Computed values

Calculations on the reaction BCl3 → BCl2* + Cl* (dissociative adsorption) on clean (0001) facet of α-phase Al2O3 (surface supercell of 1.37 nm²) with r2SCAN+rVV10 (remark: not checked against measurements) yield an adsorption energy before reaction (negative if bound) of -2.08 eV. Calculations on the etch step (*Ge)2GeI2 + I(g) → (*Ge)GeI3 + *Ge• (I• breaking the Ge-Ge back bond; once the site has reacted with 1 HI) on Ge(111) with every top Ge atom bearing a single H (cell area 1.25 nm²) with RPBE//r2SCAN+rVV10 (remark: not checked against measurements; without the halogen atom's spin-orbit coupling) yield an adsorption energy before reaction (negative if bound) of -0.31 eV and a reaction energy (from the separated reactants to the product, at the best site found) of -0.60 eV. Calculations on the reaction B2H6 → H* + B2H5* (dissociative adsorption) on clean Mo(110) (surface supercell of 1.12 nm²) with RPBE//r2SCAN+rVV10 (remark: not checked against measurements) yield an adsorption energy before reaction (negative if bound) of -0.50 eV and a reaction energy (from the separated reactants to the product) of -1.14 eV. Calculations on the etch step HCl(g) → Cl (on 1 In) + H (on 1 O) (HCl splitting its H-Cl bond, starting over In and O) on F-terminated bixbyite In2O3(111) (10.1 F nm⁻²) (cell area 1.78 nm²) with RPBE//r2SCAN+rVV10 (remark: not checked against measurements; the surface has many forms, and lower ones may exist) yield an adsorption energy before reaction (negative if bound) of 0.20 eV and a reaction energy (from the separated reactants to the product) of -0.18 eV. Calculations on the reaction TiCl4 → TiCl3* + Cl* (dissociative adsorption) on bare Re(0001) (1.05 nm² cell) with RPBE//r2SCAN+rVV10 (remark: not checked against measurements) yield an adsorption energy before reaction (negative if bound) of -0.77 eV and a reaction energy (from the separated reactants to the product, at the best site found) of -0.73 eV. With HSE06-D3(BJ)//r2SCAN+rVV10, we obtain for the ligand transfer F* + HCOOH → HCOO* + HF, which hands HCOO to a top Li atom (originally bonded to 5 F) on LiF(100) (cell area 1.18 nm²) (remark: not checked against measurements) an adsorption energy before reaction (negative if bound) of -0.67 eV. With ωB97M-V//r2SCAN+rVV10, we obtain for the etch step (*N)2(*NH)Si(NH2) + HI(g) → (*N)2(*NH)SiI + NH3(g) (HI replacing NH2) on β-Si3N4(0001) surface with 6.0 NH2 and 6.0 NH groups per nm² (cell area 1.50 nm²) (remark: not checked against measurements; a proton is already shared or passed in the adsorbed state) an adsorption energy before reaction (negative if bound) of -1.16 eV. Calculations on the ligand transfer F* + CH3COCl → Cl* + CH3COF, which hands Cl to a top Ga atom (originally bonded to 3 F and 2 O) on fluorinated β-Ga2O3(010) with 11.6 F/nm² (cell area 1.37 nm²) with rev-vdW-DF2//r2SCAN+rVV10 (remark: not checked against measurements; the surface is metastable, as it has a lower form) yield an adsorption energy before reaction (negative if bound) of -0.97 eV. Calculations on the reaction SiH2Cl2 → SiH2Cl* + Cl* (dissociative adsorption) on clean Al(111) (surface supercell of 1.10 nm²) with r2SCAN+rVV10 (remark: not checked against measurements) yield an adsorption energy before reaction (negative if bound) of -0.71 eV, a reaction energy (from the separated reactants to the product) of -0.64 eV and a reaction energy (from the separated reactants to the product, at the best site found) of -0.83 eV. With HSE06-D3(BJ)//r2SCAN+rVV10, we obtain for the etch step F2(g) → F (on a further Si and its neighbour Si) + F (on the site's own Si), with the surface's Si-Si parted (the first reaction of F2 near the Si-Si chain bond of (*Si)(*SiH)SiF2; once the site has reacted with 1 HF) on H-covered Si(110) with one adatom bound to each topmost Si (in-plane cell area of 1.25 nm²) (remark: not checked against measurements; its electronic state is in doubt) an adsorption energy before reaction (negative if bound) of -0.05 eV. Calculations on the reaction N2H4(g) → NH2* + NH2* (dissociative adsorption; NH2 goes to the N atom and NH2 to the In atom) at two bonded surface atoms (bare In and bare N) on clean InN(11-20) (1.40 nm² cell) with RPBE//r2SCAN+rVV10 (remark: not checked against measurements) yield an adsorption energy before reaction (negative if bound) of -1.05 eV and a reaction energy (from the separated reactants to the product) of -0.83 eV. With rev-vdW-DF2//r2SCAN+rVV10, we obtain for the etch step (*C)3CH + O(g) → (*C)3C• + OH(g) (O• taking H) on H-saturated diamond(111) surface with each top C bearing one H (cell area 0.88 nm²) (remark: not checked against measurements; the gas has taken charge in one state, which semilocal DFT tends to put too low) an adsorption energy before reaction (negative if bound) of -0.64 eV. With HSE06-D3(BJ)//r2SCAN+rVV10, we obtain for the reaction N-AlMe(OiPr)* + NH2 → N-Al(OiPr)(CH2)* + NH3 (hydrogen abstraction by a radical; following N-H* + AlMe2(OiPr) → N-AlMe(OiPr)* + CH4; the grafted Al is bonded to one N and one NH2 of the surface) on AlN(10-10) terminated by Al–NH2 and N–H groups (one per surface Al and N, respectively) (simulation cell of area 0.93 nm²) (remark: not checked against measurements) an adsorption energy before reaction (negative if bound) of -0.36 eV. With HSE06-D3(BJ)//r2SCAN+rVV10, we obtain for the reaction Zr(NMe2)4 → Zr(NMe2)3* + NMe2* (dissociative adsorption) on bare anatase TiO2(101) (1.16 nm² cell) (remark: not checked against measurements) an adsorption energy before reaction (negative if bound) of -3.95 eV, a reaction energy (from the separated reactants to the product) of -3.21 eV and a reaction energy (from the separated reactants to the product, at the best site found) of -4.04 eV. With rev-vdW-DF2//r2SCAN+rVV10, we obtain for the reaction O-H* + Zr(NEtMe)4 → O-Zr(NEtMe)3* + HNEtMe (first ligand exchange) on hydroxylated hexagonal La2O3(0001) at a coverage of 10.0 OH per nm² (surface supercell of 1.20 nm²) (remark: not checked against measurements) an adsorption energy before reaction (negative if bound) of -1.54 eV, a reaction energy (from the separated reactants to the separated products) of -2.03 eV, a reaction energy (from the separated reactants to the separated products, at the best site found) of -2.20 eV and a reaction energy (from the separated reactants to the adsorbed products, before desorption) of -1.76 eV. Calculations on the reaction O-H* + CrO2Cl2 → O-CrO2Cl* + HCl (first ligand exchange) on α-cristobalite SiO2(101) with 4.9 single silanols per nm² (1.63 nm² cell) with RPBE//r2SCAN+rVV10 (remark: not checked against measurements) yield an adsorption energy before reaction (negative if bound) of 0.16 eV, a reaction energy (from the separated reactants to the separated products) of 0.25 eV, a reaction energy (from the separated reactants to the adsorbed products, before desorption) of 0.48 eV and a desorption energy of the gaseous product of -0.23 eV.